DFT results

crystal & case & functional & remark & lowest removal energy found among the sites, with any ligands supplied by the surface [eV] \\
\hline
InP(110) surface carrying 2.7 adsorbed fluorine atoms per nm², with no adsorbates beforehand & removal of one surface atom as InF(g), in-plane supercell area: 1.47 nm2 & rev-vdW-DF2//r2SCAN+rVV10 & not checked against measurements; a rebuilt layer, which a real surface needn't reach; an upper bound & 2.15 \\